- Ag₈KNa₃S₆ [Cm, monoclinic]: PBEsol calculated E_gap 0.00 eV